DFT results

compound, symmetry, system, functional, result
Ta3Rh, Cmcm, -, GGA-PBEsol, lattice parameter along the a axis 6.432 Å; unit cell dimension b 9.055 Å; unit-cell edge length c 4.524 Å; calculated density 16.28 g cm⁻³; mean nearest-neighbour (NN) spacing 2.752 Å
CsBrF6, R-3m, -, SCAN0, computed Eg^dir 6.268 eV; median optical transition energy 9.893 eV
triclinic strontium iron cobalt carbide (Sr6FeCoC8), P-1, -, GGA-PBEsol, calculated density 4.379 g cm⁻³; mean nearest-neighbour (NN) spacing 1.897 Å; lattice parameter along the a axis 6.028 Å; unit cell dimension b 6.030 Å; unit-cell edge length c 8.248 Å; mean distance between the Sr site and its first-shell neighbors 3.011 Å
tetragonal Cr3HfCN3, P4/mmm, -, GGA-PBEsol, heat of formation -0.6 eV/atom
tetragonal Sr2Ir2GeSi, P4mm, -, GGA-PBEsol, volume 23 A^3/atom
tetragonal Mg2GdAg intermetallic, I4/mmm, -, HSE, net spin moment 0.0 Bohr magnetons per atom
trigonal lithium actinium iron hydride (LiAcFeH6), P3m1, uniaxially strained by -0.5% along [0001], B3LYP, computed Eg^dir 3.127 eV
RbAlAsH, P63mc, on the lattice of RbAlPH, r²SCAN, "elastic stiffness c13 26.20 GPa; elastic stiffness c33 66.94 GPa; elastic stiffness c44 27.51 GPa; isotropic Poisson ratio (VRH) 0.268; speed of sound (longitudinal, polycrystalline) 4.871 km/s; transverse elastic wave velocity in the polycrystal 2.743 km/s"